Compound  Symmetry  Case  Functional  Remark  Result  experiment
anatase HfO2  I41/amd  (110) surface, 7.0 Å film  HSE06@PBE  -  calculated smallest direct gap 5.091 eV  bulk HfO2 (phase not stated): smallest direct gap = 5.9 eV
KMnCl3  P2_1/m, monoclinic  -  HISS  not the ground state  calculated widest DOS gap near the Fermi level EF 5.737 eV; calculated E_gap (HOMO-LUMO) 5.737 eV; largest atomic spin magnetic moment 4.528 μ_B  KMnCl3 (α, Pnma): ordered moment = 4.6 μB (for Mn)
Ti2NbMn3  P4/mmm, tetragonal  -  DFT (LDA)  -  average DOS within approximately ±0.4 eV of the Fermi level 1.001 states/eV per atom  -
BaCa3Sb2O  I4mm  -  rSCAN  -  calculated band gap 1.1 eV  -
La2ZrRh4Sb3  P-4m2, tetragonal  neutral vacancy on the Sb sublattice (V_Sb) (4-fold site), supercell size: 30 atoms, reference: pure elements  r2SCAN+SOC  doubtful: it includes the strain energy of another functional's geometry  defect formation enthalpy ΔHf 4.2 eV  -
Sr2Pd2Au2As2BiSb  Imma, orthorhombic  -  DFT-PBEsol  -  E_f -0.6 eV atom⁻¹  -
Hf2Ti3N4  P-3m1, trigonal  Zr-for-Ti substitution (Zr_Ti) (3-fold site), site fraction 1/12  hybrid DFT (HSE06)  -  average DOS within approximately ±0.4 eV of the Fermi level 0.333 states/eV per atom  -
CaBi2S4  -  two-dimensional crystal  hybrid DFT (HSE06)  -  calculated widest DOS gap near the Fermi level EF 2.271 eV; calculated E_gap (HOMO-LUMO) 2.271 eV  -
Sr2Ni3RuGe4  C222, orthorhombic  -  DFT (r2SCAN)  doubtful: the cell and its end members may not have kept one structure  energy of mixing ΔE_mix (reference states: SrRu2Ge2 and SrNi2Ge2, both in space group I4/mmm) -6.576 meV per atom  -
Cr8N(1 0 0) surface  P4_2/mnm, tetragonal  thickness t = 8.2 Å  DFT-PBEsol  -  average DOS within approximately ±0.2 eV of the Fermi level 1.086 states/eV per atom  -
ordered In0.5Al1.5BP3  P3m1, trigonal  Si-for-Al substitution (Si_Al) (site 1 of 3), site fraction 1/9  WC  doubtful  total spin magnetic moment of the cell 0.240 μ_B; largest atomic spin magnetic moment 0.016 μ_B  -
CsMgBr3  P6_3/mmc, hexagonal  neutral Br self-interstitial (Br_i), supercell size: 30 atoms, reference: pure elements  DFT (r2SCAN)  -  defect formation enthalpy ΔHf 1.3 eV  -
Nb3V8Al  P3m1, trigonal  -  hybrid DFT (HSE06)  -  average DOS within approximately ±0.4 eV of the Fermi level 0.831 states/eV per atom  -
Hf5Fe4Al(1 1 0) surface  P4/mmm, tetragonal  thickness t = 8.8 Å  hybrid DFT (HSE06)  doubtful: it includes the strain energy of another functional's geometry  specific surface energy 1.9 J/m^2  -
RbSiH3  P21/m  -  HISS  -  calculated widest DOS gap near the Fermi level EF 3.072 eV; calculated E_gap (HOMO-LUMO) 3.072 eV  -
HfPtS3Se  -  P substituting for Se in a sheet, 25% P  GW (G0W0 from r2SCAN)  -  calculated widest DOS gap near the Fermi level EF 1.944 eV; calculated E_gap (HOMO-LUMO) 1.944 eV  -
CuIn2AsTe2  I-4m2, tetragonal  -  DFT (r2SCAN)  -  mean atomic volume 30 Å³ per atom  -
CaPtPdGe2  I-4m2, tetragonal  -  DFT-PBEsol  -  average DOS within approximately ±0.4 eV of the Fermi level 0.514 states/eV per atom  -
K2NbRuO6  Fm-3m  -  rMS-RPBEl  -  average DOS within approximately ±0.4 eV of the Fermi level 0.464 states/eV per atom  -
PbTl2OsO6  R-3  Zr substituting for Tl, 1 in 6  DFT-PBEsol  doubtful  substitution energy E_sub -6.9 eV  -
Ba2ZnNAs  P2_1/m, monoclinic  Al-for-Zn substitution (Al_Zn), site fraction 1/8  DFT (r2SCAN)  -  substitution energy E_sub -0.3 eV  -
K3ReH6(1 1 0) surface  Fm-3m, cubic  thickness t = 9.0 Å  PBEsol+SOC  doubtful  net magnetization 0.1 μB per atom  -
LaScP(1 0 0) surface  I4/mmm, tetragonal  thickness t = 6.3 Å  HISS+SOC  -  electron work function 3.0 eV  -
Sc3Ir3Ge2Si  P31m, trigonal  Pt-for-Ir substitution (Pt_Ir), site fraction 1/9  r2SCAN-L  -  average DOS within approximately ±0.4 eV of the Fermi level 0.359 states/eV per atom  -
VTi3C3N  R3m  -  HISS  -  average DOS within approximately ±0.2 eV of the Fermi level 0.218 states/eV per atom  -
La2Pd3IrSn4  P-4m2, tetragonal  -  DFT-PBEsol  -  lattice parameter a 4.509 angstrom; c-axis lattice parameter 10.79 angstrom  -
K2Mg2Si2O7  P-31m  neutral Mg vacancy, 39-atom cell  r2SCAN+D3(BJ)  -  calculated widest DOS gap near the Fermi level EF 5.787 eV; calculated E_gap (HOMO-LUMO) 0.000 eV  -
CaPtSi(0 1 0) surface  P2_1/c, monoclinic  thickness t = 11.5 Å  DFT-PBEsol  -  specific surface energy 1.2 J/m^2  -
SrCaNI  P-6m2, hexagonal  Br-for-I substitution (Br_I) (next to 6 Ca), site fraction 1/8  DFT (LDA)  doubtful: it includes the strain energy of another functional's geometry  substitution energy E_sub -0.7 eV  -
ScNbO4(1 1 0) surface  C2/m, monoclinic  thickness t = 11.1 Å  HISS+SOC  -  E_vac − E_VBM 8.6 eV  -
Zn2Si2AsP3  C2  -  mBEEF  doubtful: the cell isn't fully relaxed  energy of mixing ΔE_mix (reference states: ZnSiP2 and ZnSiAs2, both in space group I-42d) 5.717 meV per atom  -
InAlPSb  P3m1  (11-20) surface, 8.5 Å film  HISS  -  E_vac − E_VBM 5.5 eV  -